Within r²SCAN, CaIrGe [P2_1/c, no. 14] is found to have a magnitude of e²qQ/h at the Ir site of 354 MHz and a highest-frequency Ir NQR line of 198 MHz.